Computed values

1. Cd₂Mg₂TeSe₃ (No. 160), in the unit cell of Mg₂Zn₂TeSe₃: PET-OMat-S (machine-learned potential) lowest ω_opt(Γ) (< 0 if imaginary) 19.64 cm-1
2. silicon carbide (SiC) (No. 194): DFT-LDA density of states N(E) averaged over approximately EF ± 0.2 eV 0.125 states/eV per atom
3. ZnCd₂S₃ (No. 156): DFT (PBEsol) calculated minimum direct band gap 1.144 eV
4. ordered Sc₀.₅In₀.₅N (No. 12), under uniaxial strain of +2.4% in the [001] direction, other dimensions fixed: DFT (PBE) axial stress under uniaxial loading (tensile positive) 7.104 GPa